{"compound": "monoclinic PtNi₂", "space_group": "P2₁/m", "method": "DFT (r2SCAN)", "magnetic moment per atom [μ_B/atom]": 0.7}
{"compound": "B2 BeCo", "method": "PW91", "magnetic moment per atom [μ_B/atom]": 0.1}
{"compound": "hexagonal iron palladium (112̄0) surface", "space_group": "P6̄m2", "system": "d_slab = 6.8 Å", "method": "DFT-PBE", "magnetic moment per atom [μ_B/atom]": 1.7}
{"compound": "NiAs-type chromium antimonide (112̄0) surface", "space_group": "P6₃/mmc", "system": "d_slab = 6.0 Å", "method": "DFT (r2SCAN)", "magnetic moment per atom [μ_B/atom]": 1.6}